## YAg8 (space group I4/mmm)
r2SCAN results
states at the Fermi level: 0.33 per eV per atom